First-principles data

bare hexagonal La2O3(0001), S atom (in F4S; bonded to 4 F) of reacted SF6 (split into F4S (on La) and 2 × F (on La)), coverage 0.83 per nm²; r2SCAN ΔSCF on r2SCAN+rVV10 geometries (remark: not checked against measurements; other products may be lower); initial-state contribution to the S 2p3/2 core-level shift relative to S bonded to 6 F in gas-phase SF<sub>6</sub> -3.63 eV
gaseous LaCl3(OMe2), name: trichloro(dimethyl ether)lanthanum; binary-encounter-Bethe (BEB) theory on G0W0 levels//ωB97X-D3(BJ) (remark: not checked against measurements); 100 eV total electron ionisation (EI) cross-section 22.6 Å²; 200 eV total electron ionisation (EI) cross-section 17.6 Å²; 500 eV total electron ionisation (EI) cross-section 10.2 Å²; 1000 eV total electron ionisation (EI) cross-section 6.12 Å²